Calculated properties

| compound | symmetry | case | method | cubic force at classical thermal amplitudes (% of harmonic) | four-phonon percentage of the total scattering rate of heat-carrying phonons | tunnelling contribution as a percentage of thermal conductivity |
|---|---|---|---|---|---|---|
| Ba2Cu3O4F2 | I4/mmm | at 300 K | r2SCAN meta-GGA | 21 | 16 | 20 |
| AgCuCdSiS<sub>4</sub> | #82 | at 300 K | r2SCAN meta-GGA | 21 | 21 | 8 |